DFT results

When triclinic Ca2AgF6 in P-1, No. 2 is calculated with r²SCAN, the single-axis rms displacement u_rms (Ag, 298 K) is 0.088 Å, the single-axis rms displacement u_rms (Ca, 298 K) is 0.089 Å and the single-axis rms displacement u_rms (F, 298 K) is 0.107 Å.
When clinopyroxene CaCoGe2O6 is calculated with r2SCAN+U, the rms vibrational amplitude of Ge in the a direction at 298 K is 0.064 Å, the rms displacement u_rms of Ge along [010] at T = 298 K is 0.073 Å, the root-mean-square displacement of germanium along the c axis at 298 K is 0.068 Å, the rms vibrational amplitude of O in the a direction at 298 K is 0.084 Å, the rms displacement u_rms of O along [010] at T = 298 K is 0.091 Å and the root-mean-square displacement of oxygen along the c axis at 298 K is 0.085 Å.
We ran r²SCAN on monoclinic Ba2SrTeO6 in C2/m, No. 12 (at 300 K) and found that its upper cut-off frequency enclosing 50% of the integrated spectral thermal conductivity κ(ω) for 100 nm grains is 112 cm⁻¹ and its upper cut-off frequency enclosing 90% of the integrated spectral thermal conductivity κ(ω) for 100 nm grains is 415 cm⁻¹.
When cubic cesium hexachlororuthenate in Fm-3m, No. 225 is calculated with r2SCAN+rVV10 and HSE06, the maximum polar-mode LO frequency ω_LO is 342 cm⁻¹.
We ran r²SCAN on triclinic IrSi3As2 in P1, No. 1 and found that its mean vibrational wavenumber of the Ir sublattice is 138 cm⁻¹, its mean vibrational wavenumber of the Si sublattice is 344 cm⁻¹ and its mean vibrational wavenumber of the As sublattice is 199 cm⁻¹.
When hexagonal molybdenum dinitride in P-6m2, No. 187 is calculated with r²SCAN (remark: signs depend on the cell's orientation), the lattice contribution to the linear electro-optic coefficient r22 is -0.01 pm/V.
We ran r2SCAN+U and HSE06 on MgMnTeO6 in P312 and found that its maximum longitudinal piezoelectric stress coefficient is 0.18 C/m2, its maximum d_33 over all directions is 1.0 pC/N, its max. shear d coefficient is 3.2 pC/N, its absolute value of the hydrostatic piezoelectric modulus d_h is 0.0 pC/N, its largest longitudinal piezoelectric voltage constant is 8.8 mV m/N and its maximum piezoelectric coupling k² for the thickness mode is 0.1 %.
When orthorhombic thallium(I) orthovanadate in Imm2, No. 44 is calculated with r²SCAN, the highest linear electro-optical (Pockels) coefficient is 1.52 pm/V, the largest EO figure of merit n³r is 18.6 pm/V and the maximum electro-optic figure of merit n³r/ε (ε along the field) is 1.39 pm/V.
We ran HSE06 with spin–orbit coupling on free carriers (electrons) in tetragonal Ag2BeSiS4 in I-4, No. 82 and found that its max. power factor/τ (Seebeck magnitude ≥ 100 μV/K, T = 300 K) is 2.2 ×10¹⁰ W/(m K² s), its max. power factor/τ (Seebeck magnitude ≥ 100 μV/K, T = 600 K) is 11 ×10¹⁰ W/(m K² s) and its max. power factor/τ (Seebeck magnitude ≥ 100 μV/K, T = 900 K) is 33 ×10¹⁰ W/(m K² s).
When rhombohedral rubidium hexafluoroarsenate in R-3, No. 148 is calculated with r²SCAN, the single-axis rms displacement u_rms (Rb, 298 K) is 0.160 Å, the single-axis rms displacement u_rms (As, 298 K) is 0.135 Å and the single-axis rms displacement u_rms (F, 298 K) is 0.180 Å.
When monoclinic KLiN2H4S2O6 in P2_1, No. 4 is calculated with r²SCAN, the highest linear electro-optical (Pockels) coefficient is 0.99 pm/V, the largest EO figure of merit n³r is 3.34 pm/V and the maximum electro-optic figure of merit n³r/ε (ε along the field) is 0.70 pm/V.
We ran r²SCAN on tetragonal PdAlCrO6 in P4_2nm, No. 102 and found that its V/N is 9.6 Å³/atom.
When CaZnP in C2/m (at 300 K) is calculated with r²SCAN, the lattice thermal conductivity is 5.1 W/m·K, the lattice thermal conductivity without isotope scattering is 5.2 W/m·K, the polycrystalline lattice thermal conductivity (100 nm grain size) is 3.4 W/m·K, the phonon thermal diffusivity D_ph is 2.8 mm²/s, the volumetric heat capacity at constant volume is 1.82 MJ/(m³ K) and the heat-capacity-weighted anharmonic phonon linewidth as a percentage of frequency is 1.8.
We ran r²SCAN on CeBS3 in Pna21 (at 300 K) and found that its cubic anharmonicity of the forces at classical thermal amplitudes as a percentage of the harmonic term is 17, its percentage share of four-phonon interactions in the scattering of heat-conducting phonons is 8 and its tunnelling contribution as a percentage of thermal conductivity is 13.
When monoclinic ZrTiMoO6 in Pc, No. 7 is calculated with r2SCAN+U, the single-axis rms displacement u_rms (Zr, 298 K) is 0.069 Å, the single-axis rms displacement u_rms (Ti, 298 K) is 0.068 Å, the single-axis rms displacement u_rms (Mo, 298 K) is 0.057 Å and the single-axis rms displacement u_rms (O, 298 K) is 0.075 Å.
We ran r2SCAN+rVV10 and r2SCAN on trigonal ScInSnF6 in P3m1, No. 156 and found that its frequency of the most intense IR-active phonon is 456 cm⁻¹, its IR intensity of the most intense mode is 1362 km/mol, its sum of infrared (IR) band intensities is 3636 km/mol and its maximum polar-mode LO frequency ω_LO is 568 cm⁻¹.
When free carriers (electrons) in beta-La2WO6 in P2_12_12_1, No. 19 is calculated with HSE (remark: The electrons are so heavy that they may hop rather than move in bands, which the calculation assumes), the highest power factor normalised by the relaxation time at 300 K is 3.9 ×10¹⁰ W/(m K² s), the highest power factor normalised by the relaxation time at 600 K is 3.7 ×10¹⁰ W/(m K² s) and the highest power factor normalised by the relaxation time at 900 K is 3.6 ×10¹⁰ W/(m K² s).
When electrons in CaAlSiO4F in C2/c is calculated with r2SCAN with spin–orbit coupling, the Seebeck coefficient at 600 K and a carrier concentration of 1e+18 cm⁻³ is -494 uV/K, the Seebeck coefficient at 600 K and a carrier concentration of 1e+19 cm⁻³ is -299 uV/K and the Seebeck coefficient at 600 K and a carrier concentration of 1e+20 cm⁻³ is -125 uV/K.
We ran r2SCAN+rVV10 on ScSb3Te6 in R-3m (at 300 K) and found that its median mean free path Λ of thermal energy carriers is 35 nm, its median heat-carrier speed is 1.6 km s⁻¹ and its median τ_ph (heat carriers) is 23 ps.
We ran r2SCAN with spin–orbit coupling on free carriers (electrons) in rhombohedral ZrTi2Ni9 in R-3m, No. 166 (remark: The undoped crystal's own electrons and holes change the coefficient by 10 μV/K or more up to 10²¹ per cm³ at 300 K, up to 10²¹ at 600 K and up to 10²¹ at 900 K, and the second set's often at heavier doping and lower temperature too. Those values, of which some even have their sign reversed, hang on the overlap, and on giving electrons and holes the same relaxation time. HSE06 gives these bands no gap) and found that its Seebeck coefficient at 600 K and a carrier concentration of 1e+18 cm⁻³ is -5 uV/K, its Seebeck coefficient at 600 K and a carrier concentration of 1e+19 cm⁻³ is -5 uV/K, its Seebeck coefficient at 600 K and a carrier concentration of 1e+20 cm⁻³ is -6 uV/K and its Seebeck coefficient at 600 K and a carrier concentration of 1e+21 cm⁻³ is -12 uV/K.
We ran r2SCAN+U on MnUO4 in Imma and found that its distance between the nearest uranium and oxygen atoms is 1.95 Å and its distance between the nearest manganese and oxygen atoms is 2.08 Å.
We ran HSE06 with spin–orbit coupling on MgHfN2 in I41/amd and found that its S (undoped, 900 K) is -435 uV/K.
When monoclinic SrCa2SnSe4 in P2/m, No. 10 is calculated with r2SCAN+rVV10, the vibrational contribution to the free energy at 50 K is 23 meV per atom, the vibrational contribution to the free energy at 100 K is 17 meV per atom, the vibrational contribution to the free energy at 200 K is -7 meV per atom, the vibrational contribution to the free energy at 298 K is -43 meV per atom, the vibrational contribution to the free energy at 600 K is -197 meV per atom and the vibrational contribution to the free energy at 1000 K is -461 meV per atom.
We ran HSE06 with spin–orbit coupling on hole transport in triclinic strontium tetraphosphate in P-1, No. 2 (remark: The holes are so heavy that they may hop rather than move in bands, which the calculation assumes) and found that its Seebeck coefficient at 900 K and a carrier concentration of 1e+18 cm⁻³ is 774 uV/K, its Seebeck coefficient at 900 K and a carrier concentration of 1e+19 cm⁻³ is 576 uV/K, its Seebeck coefficient at 900 K and a carrier concentration of 1e+20 cm⁻³ is 377 uV/K and its Seebeck coefficient at 900 K and a carrier concentration of 1e+21 cm⁻³ is 176 uV/K.
When cubic Fr2LiBiBr6 in Fm-3m, No. 225 is calculated with r2SCAN+rVV10 (remark: without LO-TO splitting), the top zone-centre optical mode is 202 cm⁻¹.
When monoclinic Cu2CdSiTeSe3 in Cm, No. 8 is calculated with r²SCAN, the maximum longitudinal piezoelectric stress coefficient is 0.16 C/m2, the maximum d_33 over all directions is 2.5 pC/N, the max. shear d coefficient is 4.4 pC/N, the absolute value of the hydrostatic piezoelectric modulus d_h is 0.5 pC/N, the largest longitudinal piezoelectric voltage constant is 24.5 mV m/N and the maximum piezoelectric coupling k² for the thickness mode is 0.2 %.
We ran r2SCAN+rVV10 on cubic Cr4GeTe8 in F-43m, No. 216 and found that its maximum phonon frequency is 248 cm⁻¹, its arithmetic mean of the phonon frequencies is 137 cm⁻¹, its first-moment Debye temperature is 263 K, its largest phonon band gap is 38 cm⁻¹, its zero-point vibrational energy (ZPVE) is 25.5 meV per atom and its mass-specific isochoric heat capacity at 298 K is 0.238 J g⁻¹ K⁻¹.
When monoclinic MnSb2S4 in C2/m, No. 12 is calculated with r2SCAN+rVV10 and HSE06, the maximum polar-mode LO frequency ω_LO is 342 cm⁻¹.
When Be3Mn4Si3O12S in P-43n (at 600 K) is calculated with r2SCAN+U, the median mean free path Λ of thermal energy carriers is 77 nm, the median heat-carrier speed is 3.3 km s⁻¹ and the median τ_ph (heat carriers) is 16 ps.
When Sc2Rh5ZnB2 in P4/mbm is calculated with r²SCAN, the Drude plasma energy is 3.2 eV, the ⟨v_F²⟩^(1/2) is 0.34 ×10⁶ m/s, the ω_log is 20 meV, the λ-weighted rms phonon frequency √⟨ω²⟩ is 29 meV, the λ⟨(ħω)²⟩ is 280 meV² and the phonon energy at which the cumulative electron-phonon coupling λ(ω) reaches half its total is 17 meV.
When orthorhombic Na2PtS2 in Cmc2_1, No. 36 is calculated with r²SCAN, the maximum longitudinal piezoelectric stress coefficient is 0.07 C/m2, the maximum d_33 over all directions is 2.3 pC/N, the max. shear d coefficient is 6.3 pC/N, the absolute value of the hydrostatic piezoelectric modulus d_h is 1.5 pC/N, the largest longitudinal piezoelectric voltage constant is 20.2 mV m/N and the maximum piezoelectric coupling k² for the thickness mode is 0.1 %.
We ran r2SCAN with spin–orbit coupling on beta-germanium diselenide and found that its electrical conductivity per relaxation time σ/τ of the undoped material at 900 K is 7.5e-05 ×10¹⁸ per Ω m s.